First-principles data

Au3Be3CdMn (R3, rhombohedral) by PET-OMat-S (machine-learned potential) → heat of formation -0.01 eV atom⁻¹
SeTl (I4/mcm, tetragonal) by DFT (r2SCAN) → heat of formation -0.30 eV atom⁻¹ [experimental value: SeTl (α, I4/mcm): formation enthalpy -61 kJ/mol (298.15 K, electrochemical cell)]
CsEuGa4H4 (P2/m, monoclinic) by DFT (r2SCAN) (remark: doubtful: it includes the strain energy of another functional's geometry) → heat of formation -0.31 eV atom⁻¹
Hf2S3Se (P3m1, trigonal) by PBE+D3(BJ) → heat of formation -1.60 eV atom⁻¹
LiCH3Se3 (Pna21) by PBE+D3 (remark: doubtful: it includes the strain energy of another functional's geometry) → heat of formation -0.05 eV atom⁻¹
CaCl4Ge (P4/nmm, tetragonal) by optB88-vdW → heat of formation -1.70 eV atom⁻¹
O6Pb2SnZr (P4mm, tetragonal) by SevenNet-l3i5 (machine-learned potential) → heat of formation -1.90 eV atom⁻¹
AuNiSn8 (C222, orthorhombic) by SevenNet-l3i5 (machine-learned potential) → heat of formation -0.09 eV atom⁻¹
Co3Ir3MoTa (Pm, monoclinic) by MACE-MPA-0 (machine-learned potential) → heat of formation -0.30 eV atom⁻¹
YGdCuO4 (Cmcm) by MACE-MPA-0 (machine-learned potential) → heat of formation -2.80 eV atom⁻¹
FeMnNi9Pt (P4mm, tetragonal) by DFT (PBEsol) (remark: doubtful: it includes the strain energy of another functional's geometry) → heat of formation -0.06 eV atom⁻¹
C11b Si2W by MACE-MPA-0 (machine-learned potential) → heat of formation -0.37 eV atom⁻¹ [experimental value: formation enthalpy -22.4 kcal/mol (298 K)]
HfS6Sr, two-dimensional structure by DFT (r2SCAN) (remark: doubtful: it includes the strain energy of another functional's geometry) → heat of formation -0.95 eV atom⁻¹
δ2-MoN by DFT (PBEsol) → heat of formation -0.35 eV atom⁻¹ [experimental value: MoN (phase not stated): formation enthalpy -70 kJ/mol, or -0.363 eV/atom]
Cl5ILi6 (Cmmm, orthorhombic) by PBE+D3(BJ) (remark: doubtful: it includes the strain energy of another functional's geometry) → heat of formation -1.85 eV atom⁻¹
Na2NbO6Ta (Pm, monoclinic) by DFT (PBEsol) → heat of formation -2.65 eV atom⁻¹